According to HSE06 hybrid DFT, MnNi7 (space group Im-3m) (on the lattice of MnFe7) has a calculated band gap of 0.00 eV.

According to EAM (force field), Ti5WCo4 (space group P4/mmm, #123) has a bulk modulus of 143 GPa.

At the PET-MAD-S 1.6 (machine-learned potential) level, InBN2 (space group P3m1, #156) shows a formation energy of 0.04 eV/atom.

According to rVV10, C10H24Cu2N4O8 (space group P-1) (at 2 GPa) (remark: not the ground state) has a magnetic moment of 0.00 μB/atom.

According to PBEsol+DMFT, TaMo3O8 (space group R-3, #148) has a calculated band gap of 0.00 eV.

At the DFT-LDA level, Cu2TeI6 (space group R-3, #148) shows a hole mass (harmonic mean over directions) of 0.570 m_e.

According to r2SCAN+D3(BJ), PtN2O2 (space group R-3m, #166) (ε_[1-100] = +1.2%, uniaxial) has a volume of 13.5 Å³/atom.

According to HSE06+D3(BJ), C16H11ClO (space group P1, #1) (ε_[010] = +1.5%, uniaxial) (remark: doubtful: the cell may not be fully relaxed) has an electron effective mass of 5.59 m_e.